DFT results

rev-vdW-DF2//r2SCAN+rVV10 gives the reaction [C6H5N]H* + Ru(EtCp)2 → [C6H5N]Ru(EtCp)* + EtCpH (Ru(EtCp)2 = bis(ethylcyclopentadienyl)ruthenium) at a full inhibitor layer of aniline (bound by aniline + OH* → C6H6N* + H2O; 4.2 per nm²), less one molecule per cell, on OH-terminated amorphous HfO2 (6.7 OH nm⁻²) (1.19 nm² cell) (remark: not checked against measurements; one patch of a glass that a learned potential made) a transition-state energy (relative to the separated reactants) of 2.18 eV, an activation barrier (from the adsorbed state) of 2.87 eV, a reaction energy (from the separated reactants to the adsorbed products) of 1.63 eV and a reaction energy (from the separated reactants to the separated products) of 1.81 eV.
r²SCAN gives amorphous In-Sn-Zn oxide (In:Sn:Zn = 3:1:2) (remark: a learned potential made the glass; not checked against measurements) a share of Sn atoms with coordination number 5 of 18 % and a share of Sn atoms with coordination number 6 of 82 %.